Relaxed structures from a DFT study of Al substituting for Si at the coincidence interface of C54 TiSi2(001) with bcc Ta(110)

They can include metastable forms and reference structures, such as a clean host or a free molecule. Learned potentials proposed many of the starting structures, and made any amorphous part.

A slab (AlSi71Ta60Ti36), relaxed in r2SCAN with the first 33 atoms held:
168
Lattice="7.1153 4.1324 0 -7.2 12.3972 0 0 0 33.49" pbc="T T F"
Ta 2.035 4.507 12.971
Ta -0.79 9.544 13.303
Ta -2.353 11.867 13.297
Ta -1.022 14.981 13.343
Ta 0.564 1.54 13.354
Ta 3.406 1.986 13.377
Ta -0.773 4.052 13.422
Ta 4.842 4.965 13.412
Ta -2.115 6.433 13.356
Ta 0.659 7.025 13.376
Ta 3.507 7.469 13.354
Ta -3.633 8.828 13.431
Ta 0.491 12.584 13.43
Ta 2.095 10.055 13.56
Ta -5.242 11.346 13.56
Si 4.44 3.232 15.46
Si -0.367 5.791 15.47
Si -2.848 10.268 15.456
Si -0.292 11.151 15.455
Si 2.057 1.671 15.593
Ti 2.036 4.512 15.587
Si -3.042 7.256 15.608
Si 2.013 7.353 15.588
Si -0.079 14.169 15.589
Si -0.278 2.968 15.663
Ti 6.833 4.409 15.73
Si 4.355 6.055 15.655
Ti -0.439 8.493 15.702
Ti 4.353 8.743 15.731
Ti -2.695 12.928 15.699
Ti 1.993 12.774 15.815
Si 1.973 9.988 16.05
Si -5.097 11.433 16.051
Ta 1.314 2.972 6.507
Ta 4.163 3.527 6.511
Ta -0.099 5.485 6.513
Ta 2.75 6.04 6.508
Ta 5.59 6.572 6.518
Ta -1.556 7.955 6.532
Ta 1.312 8.522 6.531
Ta 4.16 9.088 6.517
Ta -2.995 10.423 6.543
Ta -0.142 10.983 6.543
Ta 2.704 11.539 6.539
Ta -4.448 12.886 6.529
Ta -1.579 13.453 6.53
Ta 1.275 14.001 6.538
Ta -0.18 16.454 6.515
Ta 0.605 1.456 8.72
Ta -0.818 3.963 8.709
Ta 2.032 4.506 8.686
Ta 4.882 5.05 8.707
Ta -2.239 6.444 8.746
Ta 0.606 7.007 8.72
Ta 3.459 7.556 8.721
Ta -0.834 9.473 8.749
Ta -2.303 11.934 8.747
Ta -3.742 14.402 8.717
Ta -0.898 14.964 8.742
Ta -3.698 8.911 8.771
Ta 2.022 10.036 8.766
Ta -5.159 11.372 8.764
Ta 0.561 12.496 8.77
Ta 1.278 2.922 10.995
Ta 4.162 3.523 11.012
Ta 6.998 4.078 11.043
Ta -0.097 5.489 11.016
Ta 2.787 6.09 10.993
Ta 5.591 6.574 11.049
Ta -1.533 7.944 11.042
Ta 4.183 9.068 11.048
Ta -1.605 13.462 11.036
Ta 1.333 8.558 11.07
Ta -3.012 10.413 11.061
Ta -0.126 10.993 11.062
Ta 2.705 11.528 11.11
Ta -4.469 12.851 11.068
Ta 1.272 14.013 11.108
Si 3.285 3.849 17.742
Si 0.791 5.177 17.74
Ti 0.879 2.431 17.834
Si -1.468 3.813 17.812
Si 5.542 5.208 17.811
Ti -1.559 6.553 17.763
Ti 3.195 6.594 17.828
Si 0.838 7.957 17.813
Si -1.628 9.288 17.807
Si -1.503 12.13 17.799
Si -3.97 13.462 17.816
Ti -1.57 14.867 17.754
Si -3.899 7.974 17.906
Si 3.204 9.302 17.948
Ti 0.726 10.727 17.95
Si -6.332 12.121 17.949
Si 0.768 13.451 17.899
Ti -3.856 10.695 17.957
Si 5.649 3.844 19.949
Si 3.176 5.166 19.943
Si -1.503 7.952 19.944
Si -1.619 13.47 19.939
Si 0.834 1.081 20.013
Ti 3.231 2.467 19.96
Si 0.891 3.863 19.954
Si -1.581 5.17 19.955
Ti 0.841 6.559 19.953
Ti 5.59 6.579 19.977
Si 3.247 7.95 20.012
Si -3.964 9.305 20.044
Si 0.786 9.278 19.997
Ti -1.564 10.712 19.969
Ti 3.191 10.706 20.018
Si -3.914 12.138 20.012
Si 0.836 12.114 20.025
Ti 0.807 14.842 20.024
Si -0.305 1.776 22.11
Si 2.003 3.147 22.109
Ti -0.341 4.527 22.118
Ti 4.413 4.511 22.089
Si -2.667 5.898 22.12
Si 2.073 5.908 22.118
Si -0.383 7.233 22.113
Si 4.37 7.247 22.133
Ti -2.718 8.626 22.131
Ti 2.009 8.631 22.121
Si -5.083 10.037 22.134
Si -0.345 10.029 22.097
Si -2.792 11.389 22.121
Si 1.962 11.404 22.105
Ti -5.154 12.774 22.129
Ti -0.396 12.787 22.104
Si -2.742 14.168 22.099
Si -0.448 15.499 22.115
Si 2.072 1.783 24.245
Si -0.34 3.128 24.241
Si 4.365 3.118 24.218
Ti 6.819 4.487 24.237
Si 4.45 5.876 24.243
Si -2.918 7.252 24.239
Ti -0.274 8.676 24.233
Si 2.071 10.075 24.211
Si -0.354 11.416 24.24
Ti 2.016 12.779 24.244
Ti 2.008 4.542 24.321
Si -0.268 5.924 24.255
Si 2.007 7.252 24.282
Ti 4.375 8.63 24.325
Si -2.671 10 24.268
Si -5.155 11.36 24.297
Ti -2.756 12.778 24.29
Si -0.338 14.162 24.261
Si -1.841 6.259 26.1
Si -1.48 3.512 26.339
Si 5.546 5.064 26.344
Si 2.525 8.844 26.264
Si -1.367 12.042 26.347
Ti -1.667 14.802 26.34
Ti 0.789 2.342 26.388
Si 3.239 3.672 26.439
Ti 3.257 6.391 26.409
Ti 0.491 7.19 26.384
Si -1.537 9.406 26.409
Ti -3.804 10.722 26.377
Ti 0.836 10.679 26.377
Si -6.253 11.993 26.415
Si -4.117 13.478 26.358
Si -4.094 8.08 26.548
Al 0.795 13.522 26.519
Si 1.247 4.779 26.96

A slab (AlSi71Ta60Ti36), relaxed in r2SCAN with the first 33 atoms held:
168
Lattice="7.1153 4.1324 0 -7.2 12.3972 0 0 0 33.49" pbc="T T F"
Ta 2.035 4.507 12.971
Ta -0.79 9.544 13.303
Ta -2.353 11.867 13.297
Ta -1.022 14.981 13.343
Ta 0.564 1.54 13.354
Ta 3.406 1.986 13.377
Ta -0.773 4.052 13.422
Ta 4.842 4.965 13.412
Ta -2.115 6.433 13.356
Ta 0.659 7.025 13.376
Ta 3.507 7.469 13.354
Ta -3.633 8.828 13.431
Ta 0.491 12.584 13.43
Ta 2.095 10.055 13.56
Ta -5.242 11.346 13.56
Si 4.44 3.232 15.46
Si -0.367 5.791 15.47
Si -2.848 10.268 15.456
Si -0.292 11.151 15.455
Si 2.057 1.671 15.593
Ti 2.036 4.512 15.587
Si -3.042 7.256 15.608
Si 2.013 7.353 15.588
Si -0.079 14.169 15.589
Si -0.278 2.968 15.663
Ti 6.833 4.409 15.73
Si 4.355 6.055 15.655
Ti -0.439 8.493 15.702
Ti 4.353 8.743 15.731
Ti -2.695 12.928 15.699
Ti 1.993 12.774 15.815
Si 1.973 9.988 16.05
Si -5.097 11.433 16.051
Ta 1.314 2.973 6.507
Ta 4.163 3.528 6.511
Ta -0.099 5.486 6.513
Ta 2.75 6.041 6.508
Ta 5.589 6.573 6.518
Ta -1.557 7.956 6.532
Ta 1.311 8.523 6.531
Ta 4.16 9.089 6.517
Ta -2.995 10.424 6.543
Ta -0.142 10.984 6.543
Ta 2.704 11.54 6.539
Ta -4.448 12.887 6.529
Ta -1.58 13.453 6.53
Ta 1.274 14.002 6.538
Ta -0.18 16.454 6.515
Ta 0.605 1.457 8.72
Ta -0.818 3.963 8.709
Ta 2.032 4.507 8.686
Ta 4.882 5.051 8.707
Ta -2.239 6.445 8.746
Ta 0.606 7.008 8.72
Ta 3.459 7.557 8.721
Ta -0.834 9.474 8.749
Ta -2.303 11.934 8.747
Ta -3.742 14.402 8.718
Ta -0.898 14.964 8.743
Ta -3.698 8.911 8.771
Ta 2.022 10.036 8.766
Ta -5.159 11.373 8.764
Ta 0.56 12.497 8.77
Ta 1.278 2.922 10.995
Ta 4.162 3.523 11.012
Ta 6.998 4.079 11.043
Ta -0.098 5.489 11.016
Ta 2.787 6.09 10.993
Ta 5.591 6.574 11.049
Ta -1.533 7.944 11.042
Ta 4.183 9.068 11.048
Ta -1.605 13.463 11.036
Ta 1.333 8.558 11.07
Ta -3.012 10.414 11.061
Ta -0.126 10.994 11.062
Ta 2.705 11.528 11.11
Ta -4.469 12.851 11.068
Ta 1.272 14.013 11.108
Si 3.286 3.852 17.74
Si 0.791 5.179 17.742
Ti 0.881 2.434 17.836
Si -1.466 3.813 17.814
Si 5.543 5.211 17.81
Ti -1.558 6.553 17.762
Ti 3.197 6.596 17.828
Si 0.84 7.957 17.815
Si -1.628 9.286 17.805
Si -1.503 12.129 17.795
Si -3.968 13.463 17.813
Ti -1.568 14.868 17.751
Si -3.897 7.973 17.906
Si -6.33 12.124 17.95
Si 0.768 13.451 17.9
Si 3.203 9.302 17.951
Ti -3.855 10.694 17.953
Ti 0.727 10.725 17.953
Si 5.65 3.845 19.944
Si 3.171 5.168 19.944
Si -1.503 7.952 19.944
Si -1.612 13.472 19.931
Si 0.832 1.084 20.014
Ti 3.227 2.473 19.95
Si 0.891 3.865 19.963
Si -1.575 5.17 19.956
Ti 0.84 6.559 19.959
Ti 5.59 6.577 19.98
Si 3.245 7.95 20.015
Si -3.96 9.305 20.042
Si 0.785 9.279 20.005
Ti -1.555 10.71 19.963
Ti 3.191 10.709 20.024
Si -3.913 12.139 19.999
Si 0.843 12.117 20.029
Ti 0.813 14.841 20.024
Si -0.296 1.78 22.119
Si 1.998 3.136 22.123
Ti -0.344 4.523 22.13
Ti 4.413 4.518 22.083
Si -2.668 5.878 22.108
Si 2.064 5.904 22.127
Si -0.38 7.24 22.118
Si 4.37 7.246 22.133
Ti -2.709 8.628 22.124
Ti 2.007 8.634 22.127
Si -5.085 10.016 22.142
Si -0.335 10.048 22.118
Si -2.782 11.377 22.086
Si 1.96 11.408 22.12
Ti -5.136 12.781 22.122
Ti -0.402 12.785 22.103
Si -2.742 14.188 22.067
Si -0.436 15.521 22.101
Si 4.358 3.114 24.207
Ti 6.821 4.481 24.244
Si 4.441 5.88 24.232
Si -2.89 7.232 24.194
Si 2.055 10.078 24.219
Ti -2.764 12.793 24.179
Si -0.378 14.154 24.241
Si 2.117 1.753 24.286
Si -0.33 3.124 24.268
Ti 2.003 4.536 24.334
Si -0.274 5.928 24.257
Si 2.006 7.26 24.283
Ti 4.372 8.617 24.331
Ti -0.285 8.675 24.253
Si -2.687 10.04 24.266
Si -5.125 11.377 24.252
Si -0.418 11.424 24.271
Ti 2.01 12.773 24.299
Si -1.866 6.261 26.119
Si 5.528 5.12 26.333
Si 2.498 8.871 26.266
Ti -1.587 14.909 26.346
Ti 0.837 2.306 26.403
Si -1.449 3.507 26.375
Si 3.29 3.694 26.422
Ti 3.261 6.43 26.402
Ti 0.51 7.127 26.375
Si -1.562 9.46 26.396
Ti -3.969 10.56 26.369
Ti 0.85 10.748 26.378
Si -6.213 11.948 26.357
Si -3.905 13.354 26.391
Si 0.631 13.482 26.378
Si -3.829 7.881 26.456
Al -1.59 12.101 26.483
Si 1.296 4.752 26.977
